- CuZn(110)–LaAlO3(10−14) (rhombohedral perovskite type) interface: r2SCAN+rVV10 (remark: this method failed a lab check: a work of adhesion's change between two substrates) work of separation 0.870 J/m², work of adhesion (at most twice the metal's surface energy) 0.866 J/m², contact angle 118 degrees
- Rh(111)–SrO-terminated SrTiO3(001) (cubic perovskite type) interface: r2SCAN+rVV10 (remark: this method failed a lab check: a work of adhesion's change between two substrates) work of separation 1.03 J/m², work of adhesion (at most twice the metal's surface energy) 1.03 J/m², contact angle 128 degrees
- Fm-3m Ag(100) on Pa-3 PtP2(100): r2SCAN+rVV10 (remark: this method failed a lab check: work of separation) work of separation 2.02 J/m²
- Fm-3m Pt(111) on Ima2 Ca2Ga2O5(010): r2SCAN+rVV10 (remark: this method failed a lab check: work of separation) work of separation 1.52 J/m²
- I4/mcm CoSn2(100) on P63mc AlN(0001)A: r2SCAN+rVV10 (remark: this method failed a lab check: work of separation) work of separation 1.74 J/m²
- orthorhombic BiF3(100) covered by orthorhombic BaCu2Se2(101): r2SCAN+rVV10 work of separation 1.45 J/m², shortest distance across 2.55 Å, interface dipole 0.853 eV
- P-3m1 La2O2S(01-11) on Fd-3m Ge(100), fit 2: r2SCAN+rVV10 work of separation 0.853 J/m², shortest distance across 2.05 Å, interface dipole -1.97 eV
- cubic NiAl(111) covered by hexagonal NiAs(10-10), lattice match 3: r2SCAN+rVV10 work of separation 2.48 J/m², shortest distance across 2.23 Å, contact potential 0.611 eV
- fcc Au(100) covered by L12 CuAu3(100), lattice match 2: r2SCAN+rVV10 work of separation 3.23 J/m², shortest distance across 2.78 Å, contact potential -0.206 eV
- cubic SrF2(111) covered by hexagonal BaAgSb(0001): r2SCAN+rVV10 work of separation 0.263 J/m², shortest distance across 2.69 Å, interface dipole 0.521 eV
- rhombohedral RbTmO2(0001) covered by orthorhombic YGe3(001): r2SCAN+rVV10 (remark: this method failed a lab check: work of separation) work of separation 0.321 J/m²
- monoclinic BiVO4(010) covered by rhombohedral SnSb2Te4(0001): r2SCAN+rVV10 work of separation 0.324 J/m², shortest distance across 3.11 Å, interface dipole -0.592 eV
- hexagonal ZnO(10-10) covered by rhombohedral MgCN2(01-12): r2SCAN+rVV10 work of separation 1.55 J/m², shortest distance across 2.07 Å, interface dipole -0.449 eV
- rhombohedral ZnSnO3(11-20) covered by α-Ta(110): r2SCAN+rVV10 (remark: this method failed a lab check: work of separation) work of separation 4.10 J/m²
- cubic LiCl(100) covered by orthorhombic ScAlO3(001): r2SCAN+rVV10 work of separation 0.757 J/m², shortest distance across 1.89 Å, interface dipole 0.629 eV
- cubic GaAs(100) covered by cubic BaTe(100): r2SCAN+rVV10 work of separation 0.505 J/m², shortest distance across 2.71 Å, interface dipole -1.15 eV